DFT results

| Crystal | Symmetry | System | Functional | Remark | Result |
|---|---|---|---|---|---|
| 3R-WSe$_{2}$ | R3m | - | GFN1-xTB (tight binding) | doubtful: it relaxed to a cell whose proportions differ from the given one's by over 8% | elastic tensor component C$_{33}$ 68.62 GPa; elastic tensor component C$_{44}$ 17.98 GPa; Poisson's ratio (Hill) 0.206 |
| Ga3AlN4 | P3m1 | - | GGA-PBE | - | elastic tensor component C$_{33}$ 361.6 GPa; elastic tensor component C$_{44}$ 93.06 GPa; Poisson's ratio (Hill) 0.246; Vickers hardness (empirical model) 16.34 GPa; speed of sound (longitudinal, polycrystalline) 7.799 km s⁻¹; v$_{t}$ (polycrystal) 4.526 km s⁻¹ |
| Be$_{3}$CdS$_{2}$Te$_{2}$ | R3m | lattice parameters set to Be$_{3}$ZnS$_{2}$Te$_{2}$ values | GGA-PBE | - | elastic tensor component C$_{33}$ 158.0 GPa; elastic tensor component C$_{44}$ 27.05 GPa |
| wurtzite AlAs | - | - | PBE+D3(BJ) | - | elastic tensor component C$_{33}$ 150.9 GPa; elastic tensor component C$_{44}$ 31.34 GPa |